DFT results

Task: estimate the r2SCAN molecular dynamics result for the recoil ejection of HfS from the surface of reconstructed clean m-HfO$_2$(001) surface, subsequently with S substituted for O at 11.4 nm⁻² (Hf at z$_{top}$ − 1.36 Å (z$_{top}$ = highest atom), HfS kicked as one unit along the outward normal with its shared ligands, bonded to the surface via 2 Hf-O, 4 Hf-S and 2 S-Hf, A = 1.06 nm², T = 0 K, 19.54 eV recoil, single trajectory).
Answer: maximum retarding force on the recoiling HfS fragment 5.25 eV/Å, height gain of the HfS at peak restoring force 0.660 angstrom, HfS desorption angle, measured from the normal as it comes clear 53 °, in-plane translational energy of HfS on leaving the surface 1.85 eV, kinetic part of the HfS rovibrational energy at escape 0.29 eV and kinetic energy in the slab upon escape of the HfS species 3.37 eV